r2SCAN ΔSCF on r2SCAN+rVV10 geometries gives a surface Ga atom (bonded to 3 O, and to O of the adsorbate; 0.4 Å below the adsorbate-free surface's top heavy atom) beside intact adsorbed acetic acid on bare (010) face of beta-Ga₂O₃ (adsorption density 0.73 nm⁻²) (remark: its lab check passed, but had no case like this; the surface is metastable, as it has a lower form; at best metastable, as a reacted form is lower; a bond of the surface opens) a XPS chemical shift of Ga 2p3/2 from the substrate component of 0.23 eV, an initial-state part of BE(Ga 2p3/2) − BE(substrate Ga 2p3/2) of 0.22 eV and a screening component of the substrate-referenced gallium 2p3/2 binding-energy shift of 0.01 eV.

PBEsol ΔSCF on r2SCAN+rVV10 geometries gives a surface Ga atom (bonded to 3 N, and to N of the adsorbate; level with the adsorbate-free surface's top heavy atom) beside reacted SiH3(NiPr2) (split into C6H16NSi (on Ga and N) and H (on Ga)) on bare GaN(101̄0) surface (adsorption density 1.01 nm⁻²) (remark: its lab check passed, but had no case like this; other products may be lower) a XPS chemical shift of Ga 2p3/2 from the substrate component of 0.39 eV.